crystal & space group & method & r2SCAN Ziman electron-phonon resistivity at 77 K, SOC-corrected where applicable [micro-ohm cm] \\
\hline
Ni$_{2}$Sb$_{3}$Te & No. 6 & the Boltzmann equation for a metal (r2SCAN, scaled by Ziman's formula, with PBEsol's spin-orbit correction) & 2.65 \\
Sn$_{4}$Sr & No. 63 & the Boltzmann equation for a metal (r2SCAN, scaled by Ziman's formula, with PBEsol's spin-orbit correction) & 11.93 \\
BNiTa & No. 63 & the Boltzmann equation for a metal (r2SCAN, scaled by Ziman's formula, with PBEsol's spin-orbit correction) & 2.87 \\
C$_{3}$NTa$_{6}$ & No. 146 & the Boltzmann equation for a metal (r2SCAN, scaled by Ziman's formula, with PBEsol's spin-orbit correction) & 12.68 \\